Calculated properties

Compound	Symmetry	Method	Formation energy [eV/atom]	lab value
Cs2LiP	Cmcm, No. 63	r2SCAN+rVV10	-0.5	-
Y3Co2Si7	Cmmm, No. 65	r2SCAN meta-GGA	-0.6	-
Rh5Pt	P4/mmm, No. 123	r2SCAN meta-GGA	0.0	-
Hf6Fe5Ga	Immm, No. 71	r2SCAN meta-GGA	-0.2	-
Ba2GaSbO	P21/m, No. 11	r2SCAN+rVV10	-1.6	-
C13H14N2O6	P1	r2SCAN+rVV10	-0.3	-
Rb2FeIF6	I4/mmm, No. 139	r2SCAN+U	-2.4	-
Ba6SbS2Cl3	C2/m, No. 12	r2SCAN+rVV10	-2.2	-
BI3	P63/m, No. 176	r2SCAN+rVV10	-0.1	formation enthalpy = -37 kJ/mol
NdBi(PO4)2	I-4m2, No. 119	r2SCAN meta-GGA	-2.6	-
Y2ZnGa3	Fmmm, No. 69	r2SCAN meta-GGA	-0.7	-
La2HfPt4Si3	P-4m2, No. 115	r2SCAN meta-GGA	-1.1	-